| formula | space group | system | method | result |
|---|---|---|---|---|
| Mn2Ni3Ge3 | P63/mcm | no spin | r²SCAN | formation energy from the elements 0.01 eV atom⁻¹ |
| BiCoO3 | R-3 | - | r2SCAN+rVV10 | elastic shear modulus 34 GPa; Young's modulus E 84 GPa |
| SrV4O10 | C2/m | - | r2SCAN+U | net magnetization 0.00 μ_B/atom |
| MnBr₃ (manganese tribromide) | P-31m | - | r²SCAN | net magnetization 0.25 μ_B/atom |